Computed values

formula  symmetry  system  method  ΔE_f [eV]
tetragonal TiNb3C2N2  I4/mmm  neutral interstitial nitrogen (N_i), 32-atom cell, from the pure elements  PET-OMat-S (machine-learned potential)  3.03